Calculated properties

| Compound | Space group | System | Functional | Remark | Result |
|---|---|---|---|---|---|
| wurtzite GaN | - | defect pair of indium on the gallium site and a nitrogen self-interstitial (In_Ga–N_i), spin magnetic moments of 1 and 0 μB in charge states 0 and -1, respectively | r²SCAN | the pair isn't bound at some charges; this method missed its lab check | (0/-1) charge transition level above the VBM 2.07 eV; (0/-1) charge transition level below the CBM 0.29 eV |
| ordered GeSe0.75S0.25 | P-1 | oxygen on the selenium site (OSe), alloy with ordered site occupancy, 2i crystallographic site with 3 adjacent germanium atoms, 2.56 Å away on average | DD-RSH-CAM | a charge may not be stable | (0/-2) charge transition level above the VBM 1.37 eV; (0/-2) charge transition level below the CBM 0.04 eV |
| wurtzite ZnO | P63mc | defect pair of silver on the zinc site and a zinc vacancy defect (AgZn–VZn), spin magnetic moments of 0 and 1 μB in charge states -1 and -2, respectively | HSE06 | - | (-1/-2) charge transition level above the VBM 1.21 eV; (-1/-2) charge transition level below the CBM 1.33 eV |
| interstitial Pt in a-SiN:H with 20 at.% H | - | average of the lowest-energy sites of the cells | r²SCAN | not checked against measurements; the glass is a bond-switching model; charge or spin leaves the guest in some cells; the guest binds to a flaw of the glass in some cells; inside a band | (+4/+3) charge transition level above the VBM -0.75 eV; (+3/+2) charge transition level above the VBM -0.60 eV |
| ordered Hf0.5Zr0.5O2 | Cmmm | manganese on the zirconium site (MnZr) | HSE06 | less sure for a partly filled d or f shell; the carriers may be the host's own; a charge may not be stable; the host's gap may be too narrow; this method missed its lab check | (+1/0) charge transition level above the VBM 0.48 eV; (+1/0) charge transition level below the CBM 4.87 eV |
| rhombohedral AlLaO3 | R-3c | gold interstitial (Au_i) | G0W0 from r2SCAN + r2SCAN relaxation energies | a lower state may be missing; the guest may have taken a host atom's site; not converged with the cell's size; spin-orbit coupling matters here, and is left out; less sure for a partly filled d or f shell; r2SCAN misplaces the host's 4f levels; the host's gap may be too narrow; not checked against measurements | (+1/-1) charge transition level above the VBM 4.05 eV |
| sapphire (Al2O3) | - | defect pair of yttrium on the aluminum site and the hydrogen interstitial (Y_Al–H_i), ground-state configuration in each charge state | HSE06 | not checked against measurements | (+1/-1) charge transition level above the VBM 5.26 eV; pressure coefficient of the (+1/-1) charge transition level with respect to the valence band edge 7 meV/GPa; pressure coefficient of EC − ε(+1/-1) 44 meV/GPa |
| Ga adatom on free-standing monolayer 2H-WS2 | - | - | HSE06 | a shallow level, mostly set by the cell's size; depends on the cell's size; such values missed their lab check | (+1/0) charge transition level above the VBM 1.86 eV; (+1/0) charge transition level below the CBM 0.51 eV; (+1/0) charge transition level relative to the vacuum level -4.26 eV |
| ordered Ga0.125Al0.875N | Cm | palladium on the gallium site (PdGa), atomically ordered alloy | r2SCAN with HSE06 band edges | less sure for a partly filled d or f shell; the host's gap may be too narrow | (+2/+1) charge transition level above the VBM 0.49 eV; (+2/+1) charge transition level below the CBM 4.74 eV; (+1/0) charge transition level above the VBM 1.34 eV; (+1/0) charge transition level below the CBM 3.88 eV; (0/-1) charge transition level above the VBM 2.76 eV; (0/-1) charge transition level below the CBM 2.47 eV |
| wurtzite AlN | P63mc | Na on Al's site, net spin 3 μB at charge +1 and 2 μB at charge 0 | HISS | the spin is unsure; this method missed its lab check | (+1/0) charge transition level above the VBM 1.34 eV; (+1/0) charge transition level below the CBM 5.28 eV |
| Aurivillius-phase Ta2Bi2SrO9 | Cmc21 | cerium on the tantalum site (CeTa) | DD-RSH-CAM | less sure for a partly filled d or f shell; not checked against measurements | (+1/-1) charge transition level above the VBM 1.55 eV; (+1/-1) charge transition level below the CBM 2.89 eV |
| monoclinic HfO2 | - | defect pair of carbon on the oxygen site and lanthanum on the hafnium site (CO–LaHf), oxygen site having 3 hafnium neighbours, mean distance 2.08 Å, excess of spin-up over spin-down worth 1 μB at charge +2 and 2 μB at charge +1, charge +1 relaxed to a metastable form | HSE06 | it has rearranged away from the named sites; one charge is never the lowest (negative U) | (+2/+1) charge transition level above the VBM 4.01 eV; (+2/+1) charge transition level below the CBM 1.71 eV |
| InGaZnO4 | P2/m | Ga on Zn's site next to interstitial O, with its cations ordered, net spin 0 μB at charge +1 and 1 μB at charge 0, in a metastable form at charge +1 | r²SCAN | one charge is never the lowest (negative U); the pair isn't bound at some charges; this method missed its lab check | (+1/0) charge transition level above the VBM 0.92 eV; (+1/0) charge transition level below the CBM 0.87 eV |
| m-ZrO2 | - | strontium on the zirconium site (SrZr), total magnetization (μB): 0 for q = 0, 1 for q = -1, metastable minimum for q = 0 | r²SCAN | one charge is never the lowest (negative U); this method missed its lab check | (0/-1) charge transition level above the VBM 0.32 eV; (0/-1) charge transition level below the CBM 3.83 eV |
| ordered Ga0.25Al0.75P | P-43m | chromium on the aluminum site (CrAl), atomically ordered alloy | HSE06 | less sure for a partly filled d or f shell; this method missed its lab check | (+1/0) charge transition level above the VBM 0.45 eV; (+1/0) charge transition level below the CBM 1.86 eV; (0/-1) charge transition level above the VBM 1.29 eV; (0/-1) charge transition level below the CBM 1.02 eV |
| zinc-blende BP | F-43m | gold interstitial (Au_i) | r2SCAN with HSE06 band edges | a lower state may be missing; spin-orbit coupling matters here, and is left out; less sure for a partly filled d or f shell | (+1/0) charge transition level above the VBM 1.44 eV; (+1/0) charge transition level below the CBM 0.53 eV |